Computed values

r2SCAN meta-GGA run on interstitial O near the interface of amorphous HfO2 on amorphous In2O3, 0.0 Å into the amorphous HfO2 from interface 1, bonded to 1 Hf + 2 O at charge +2, bonded to 2 Hf + 1 In at charge -2 (remark: one site in one model; shallow levels aren't counted) finished: thermodynamically stable charge state with EF at the valence band maximum of amorphous In2O3 = 2 e, stable charge state at the CBM of amorphous In2O3 = -2 e
HSE06 ΔSCF on r²SCAN geometries run on zinc-blende GaAs in F-43m, Be on Ga's site next to a vacancy of As, charge 0, atom: Be with 3 As at 2.21 Å, part of the defect (remark: such values missed their lab check, which had only other elements; one k-point can split like atoms by about 0.3 eV) finished: ΔEB(Be 1s) relative to Be_Ga (q = -1) = 0.78 eV
HSE06 hybrid DFT run on HfZrO4 in Pc, F on O's site next to Sr on Hf's site, polar orthorhombic phase, Hf and Zr in alternate (001) planes, charge 0, spin 1/2, on the O site with 2 Hf and 1 Zr at a mean 2.11 Å, about C1 symmetry, nucleus: Zr with 7 O at 2.06 to 2.21 Å, 3.18 Å from the atom with the most spin (remark: this charge is never the stable one; the defect's images may have set the spin's place; the isotropic part lacks core polarization) finished: ⁹¹Zr anisotropic hyperfine coupling constant b (A∥ = a + 2b) = 0.36 MHz
TASK run on O_N substitutional at a three-Ga-backed N dangling-bond site near a Si3N4/polar-face GaN interface, interface 2 (Si3N4 on N-polar GaN(000-1)), 1.1 Å into the GaN (remark: one site in one model; a metastable level in HSE06; the carrier is trapped on other atoms nearby; the same calculation in HSE06 missed its lab check) finished: Et − Ev (+1/0), GaN = 0.20 eV
HSE06 on r²SCAN geometries run on amorphous In2O3, O atom (bonded to 5 In at 2.16 to 2.53 Å), defect-free, quenched sample 5 (remark: such values missed their lab check; a learned potential made the glass) finished: C_Q(¹⁷O) = -1.59 MHz
r²SCAN on r²SCAN+rVV10 geometries run on NH2/NH-terminated β-Si3N4(0001) with 6.0 NH2 nm⁻² and 6.0 NH nm⁻², surface N atom (bonded to 2 H and Si, and to Fe of the adsorbate; donating an H bond to N; level with the adsorbate-free surface's top heavy atom) beside the adsorbed product of the step Fe(CO)5 → Fe(CO)4* + CO, adsorbed at a surface density of 0.67 × 10¹⁴ per cm² (remark: the product may have lower forms) finished: Q_Bader of N (ground state) = -1.54 e
HSE06 on r²SCAN geometries run on a-In-Ga-O (cation ratio In:Ga = 3:1), In atom (neighbours O at 2.07, 2.12, 2.25, 2.25 and 2.35 Å; nearest metal Ga at 3.24 Å; 3.9 Å from the defect) at an O vacancy (charge +2; the missing O was bonded to 2 In and 1 Ga; nearest metals Ga at 2.0 Å, In at 2.5 Å, In at 3.0 Å, In at 3.2 Å and Ga at 3.4 Å) (remark: such values missed their lab check, which had only other elements; a learned potential made the glass; includes a lasting rearrangement of the glass) finished: C_Q(¹¹⁵In) = -241 MHz, η (EFG) = 0.41
PBEsol ΔSCF on r²SCAN geometries run on TiN(001)/a-HfO2/TiN(001) stack, added O atom (bonded to 6 Ti at 2.17 to 2.21 Å; 4.2 Å into the electrode from the electrode's outer plane) at O on N's site (4.2 Å into the electrode from the electrode's outer plane) in a stack (remark: atoms' shifts narrowly missed their lab check; one small model of the interface; the stack has a lower, rebuilt form; the shift's zero is unsure by a few tenths of an eV; includes this model's interface dipole) finished: EB(O 1s) − ⟨EB⟩(O 1s in defect-free amorphous HfO2, 3–5.5 Å from the metal) = 0.10 eV, initial-state contribution to the O 1s core-level shift relative to the average line 3 to 5.5 Å from the metal in defect-free amorphous HfO2 = 0.84 eV, final-state (screening) contribution to the O 1s binding-energy shift with respect to the mean peak position 3–5.5 Å from the metal in amorphous HfO2 without the defect = -0.74 eV